Simulation summary

| compound | system | functional | remark | result |
|---|---|---|---|---|
| amorphous indium gallium oxide (In:Ga = 1:1 in atomic ratio) with interstitial fluorine | fluoride site in the -1 state, F bound to 3 In (2.17, 2.24, 2.33 Å), EF at the CB edge, vs. ½F₂ | HISS | a learned potential made the glass; not checked against measurements; one site in one model | E_form, charge state -1 -3.40 eV |
| clean germanium (001) surface with a 2×1 reconstruction | reaction Si3H8(g) → SiH(SiH3)2* + H* (dissociative adsorption) at neighbouring atoms of two dimers in one row (bare Ge and bare Ge), surface cell area 2.56 nm² | transition-state theory on HSE06-D3(BJ)//r2SCAN+rVV10 | r2SCAN+rVV10 missed its lab check on barriers | log₁₀ of the rate of crossing the barrier from the gas, per free site, in s⁻¹, at p = 1 Torr and T = 300 °C 2.4; log₁₀ of the rate of crossing the barrier from the gas, per free site, in s⁻¹, at p = 1 Torr and T = 400 °C 2.0; log₁₀ of the rate of crossing the barrier from the gas, per free site, in s⁻¹, at p = 1 Torr and T = 500 °C 1.8; log10 of the surface reaction rate constant in s⁻¹, starting from the adsorbed state, at 300 °C 5.7; log10 of the surface reaction rate constant in s⁻¹, starting from the adsorbed state, at 400 °C 6.7; log10 of the surface reaction rate constant in s⁻¹, starting from the adsorbed state, at 500 °C 7.4 |